First-principles data

According to r2SCAN meta-GGA, BaZnBr4 [#52] has a magnetic moment of 0.0 μB per atom. According to r2SCAN meta-GGA, LiBa2CaBiI4 [#36] has a magnetic moment of 0.0 μB per atom. At the r²SCAN+rVV10 level, PaTe [Pm-3m] (remark: the magnetic order is undecided) shows a magnetic moment of 0.8 μB per atom. At the BEEF-vdW level, ThAl4 [#74] shows a magnetic moment of 0.0 μB per atom. At the r2SCAN meta-GGA level, RbNi2As2 [#139] shows a magnetic moment of 0.0 μB per atom. According to r2SCAN meta-GGA, CeIrSb [#62] has a magnetic moment of 0.0 μB per atom. According to r2SCAN meta-GGA, CaPd6Sn [#225] has a magnetic moment of 0.0 μB per atom. At the r2SCAN meta-GGA level, NaBH4 [P42/nmc] shows a magnetic moment of 0.0 μB per atom. At the BEEF-vdW level, TiCoGa4Ge [#123] shows a magnetic moment of 0.0 μB per atom. According to r²SCAN+rVV10, BaAuP [Cmcm] has a magnetic moment of 0.0 μB per atom. According to r2SCAN meta-GGA, schafarzikite-type MgSb2O4 has a magnetic moment of 0.0 μB per atom. At the r2SCAN meta-GGA level, zirconium germanate [#141] shows a magnetic moment of 0.0 μB per atom. At the r2SCAN meta-GGA level, K4OBr2 [#139] shows a magnetic moment of 0.0 μB per atom. At the r²SCAN+D4 level, Bi2AcO4I [#123] shows a magnetic moment of 0.0 μB per atom. According to r2SCAN meta-GGA, DyThAsS2 [#62] (remark: 4f moments left out) has a magnetic moment of 0.0 μB per atom. According to r²SCAN+rVV10, LaBiOSe2 [#129] has a magnetic moment of 0.0 μB per atom. At the r2SCAN meta-GGA level, Rb2ZnSi2O6 [C2221] shows a magnetic moment of 0.0 μB per atom. At the r2SCAN meta-GGA level, ThAl2Si2 [#123] shows a magnetic moment of 0.0 μB per atom. At the r2SCAN meta-GGA level, V3Zn2Ga2Al5 [P4/mmm] shows a magnetic moment of 0.0 μB per atom. At the r2SCAN meta-GGA level, MgAu2 [#139] shows a magnetic moment of 0.0 μB per atom. At the r²SCAN+rVV10 level, ZrTe2Se [#11] shows a magnetic moment of 0.0 μB per atom. According to r2SCAN meta-GGA, MgCuAs [#62] has a magnetic moment of 0.0 μB per atom. According to r²SCAN+rVV10, PbSe3 [#140] has a magnetic moment of 0.0 μB per atom. According to r2SCAN meta-GGA, Na3IrF6 [#14] has a magnetic moment of 0.0 μB per atom. At the r2SCAN meta-GGA level, La2AsO2 [#2] shows a magnetic moment of 0.0 μB per atom. At the r2SCAN meta-GGA level, LaThNi4 [#65] shows a magnetic moment of 0.0 μB per atom. At the DFT (PBE) level, ThIr [Cmcm] shows a magnetic moment of 0.0 μB per atom. According to r2SCAN meta-GGA, TiCoGa5 [#123] has a magnetic moment of 0.0 μB per atom. According to r2SCAN meta-GGA, ThCr2Si2-type BaCu2S2 has a magnetic moment of 0.0 μB per atom. At the r2SCAN meta-GGA level, Ag3RhCl6 [#163] shows a magnetic moment of 0.0 μB per atom. According to r2SCAN meta-GGA, alpha-thorium dicarbide [#15] has a magnetic moment of 0.0 μB per atom. According to DFT (PBE), RbPd2P2 [#139] has a magnetic moment of 0.0 μB per atom.